Simulation summary

1. Ge2SiN4 (I-42d, no. 122): PBEsol lattice constant a 6.735 Å, lattice constant c 6.615 Å, density 5.077 g/cm³, mean distance to the nearest neighbour 1.774 Å, shortest distance from Ge to its first shell of neighbours 1.850 Å, longest distance from Ge to its first shell of neighbours 1.850 Å